DFT results

## Q³ α-cristobalite SiO2(101) surface (4.9 SiOH nm⁻²), gain peak (mostly the bend of OH bonded to Al and Si) in the infrared difference spectrum (after less before, reacting groups only, field normal to the surface, 20 cm-1 line width) of the step Al-O-H* + Hf(NMe2)4 → Al-O-Hf(NMe2)3* + HNMe2 (earlier: AlMe3 monomer binds at O-H and loses Me as CH4, then H2O replaces the grafted group's Me with OH, releasing CH4 (twice)), in-plane cell area of 1.6 nm²
r2SCAN+rVV10 results
remark: such values missed their lab check in r2SCAN+rVV10; the product may have lower forms
harmonic wavenumber: 1225 cm-1